Computed values

an O vacancy near the interface of Al2O3 on Al0.25Ga0.75N(0001), 1.1 Å into the amorphous Al2O3 from interface 2, the N face, (000-1), of Al0.25Ga0.75N against Al2O3 by HSE (remark: one site in one model; a nearby site is lower; a lower state of another sort isn't counted; the defect moves or rebonds away from this site; a lower structure may be missing; this method missed its lab check) => thermodynamic charge transition level ε(+2/0) referenced to the Al0.25Ga0.75N valence band maximum 1.72 eV
bare Cu(111), surface Cu atom (bonded to H and 9 Cu, and to B of the adsorbate; 0.1 Å above the adsorbate-free surface's top heavy atom; one of 3 alike) beside intact adsorbed BH3, coverage 1.14 per nm² by RPBE ΔSCF on r2SCAN+rVV10 geometries (remark: its lab check passed, but had no case like this) => Cu 2p3/2 core-electron binding energy (CEBE) from E_F on a scale anchored to one measured line 932.85 eV, Cu 2p3/2 binding energy shift relative to the substrate peak 0.04 eV